MgSc₅Zr₂ (No. 2) | r²SCAN | mean Bader charge (Sc): 0.84 e | mean Bader charge (Mg): 0.33 e | mean Bader charge (Zr): -2.27 e
Cl₆Cs₂InLi (No. 166) | r2SCAN+rVV10 | mean Bader charge (Cs): 0.88 e | mean Bader charge (Li): 0.92 e | mean Bader charge (In): 1.74 e | mean Bader charge (Cl): -0.74 e
AgAl₅ (No. 164) | r²SCAN | mean Bader charge (Ag): -0.61 e | mean Bader charge (Al): 0.12 e
As₄Ge₂Sn (No. 111) | r2SCAN+rVV10 | mean Bader charge (Sn): 0.70 e | mean Bader charge (Ge): 0.41 e | mean Bader charge (As): -0.38 e
La₂NiRu (No. 38) | r²SCAN | mean Bader charge (La): 1.15 e | mean Bader charge (Ni): -0.98 e | mean Bader charge (Ru): -1.32 e
PdY₂Zn₁₆ (No. 160) | r²SCAN | mean Bader charge (Y): 1.65 e | mean Bader charge (Pd): -0.75 e | mean Bader charge (Zn): -0.16 e
CaGa (No. 139) | r²SCAN | mean Bader charge (Ca): 1.29 e | mean Bader charge (Ga): -1.29 e
Ta6W (C2/m) | r²SCAN | mean Bader charge (Ta): 0.15 e | mean Bader charge (W): -0.87 e
SrRh2F11 (I4/mcm) | r²SCAN | mean Bader charge (Sr): 1.79 e | mean Bader charge (Rh): 2.18 e | mean Bader charge (F): -0.56 e
Au₁₅Ba₂Sn₂ (No. 166) | r²SCAN | mean Bader charge (Ba): 1.40 e | mean Bader charge (Au): -0.24 e | mean Bader charge (Sn): 0.44 e
CrRh₂Ti₃ (No. 123) | r²SCAN | mean Bader charge (Ti): 1.28 e | mean Bader charge (Cr): -0.86 e | mean Bader charge (Rh): -1.49 e
F₁₁Nb₂Pb (No. 72) | r²SCAN | mean Bader charge (Pb): 1.73 e | mean Bader charge (Nb): 2.98 e | mean Bader charge (F): -0.70 e
Ag₃Cl₄K (No. 121) | r2SCAN+rVV10 | mean Bader charge (K): 0.85 e | mean Bader charge (Ag): 0.57 e | mean Bader charge (Cl): -0.64 e
FeInNb₂ (No. 123) | r²SCAN | mean Bader charge (Nb): 0.59 e | mean Bader charge (Fe): -0.69 e | mean Bader charge (In): -0.48 e
RbBiSiTe4 (P21/m) | r2SCAN+rVV10 | mean Bader charge (Rb): 0.81 e | mean Bader charge (Bi): 0.90 e | mean Bader charge (Si): 0.99 e | mean Bader charge (Te): -0.67 e
Zn4B6O12Te (I-43m) | r²SCAN | mean Bader charge (Zn): 1.20 e | mean Bader charge (B): 2.45 e | mean Bader charge (O): -1.57 e | mean Bader charge (Te): -0.59 e
Se₃SnTe₂Y₆ (No. 12) | r2SCAN+rVV10 | mean Bader charge (Y): 1.67 e | mean Bader charge (Sn): -2.02 e | mean Bader charge (Te): -1.49 e | mean Bader charge (Se): -1.68 e
vacancy-ordered double perovskite Br₆H₈N₂Te | r2SCAN+rVV10 | mean Bader charge (N): -1.13 e | mean Bader charge (H): 0.49 e | mean Bader charge (Te): 1.43 e | mean Bader charge (Br): -0.52 e
Cr₄CuSe₈Zn (No. 216) | r²SCAN | mean Bader charge (Cu): 0.50 e | mean Bader charge (Zn): 0.84 e | mean Bader charge (Cr): 1.26 e | mean Bader charge (Se): -0.80 e
BiNpO₈Y₂ (No. 65) | r²SCAN | mean Bader charge (Y): 2.28 e | mean Bader charge (Bi): 2.23 e | mean Bader charge (Np): 2.83 e | mean Bader charge (O): -1.20 e
AgSi₃Sr₂Zn₄ (No. 115) | r²SCAN | mean Bader charge (Sr): 1.37 e | mean Bader charge (Ag): -0.45 e | mean Bader charge (Zn): 0.00 e | mean Bader charge (Si): -0.76 e
CrH₅Rb₂ (No. 123) | r²SCAN | mean Bader charge (Rb): 0.81 e | mean Bader charge (Cr): 1.28 e | mean Bader charge (H): -0.58 e
LiPu₄Tl₅ (No. 123) | r²SCAN | mean Bader charge (Li): 0.86 e | mean Bader charge (Pu): 0.88 e | mean Bader charge (Tl): -0.88 e
Ba3Cu6Ga5 (Immm) | r²SCAN | mean Bader charge (Ba): 1.13 e | mean Bader charge (Cu): -0.32 e | mean Bader charge (Ga): -0.30 e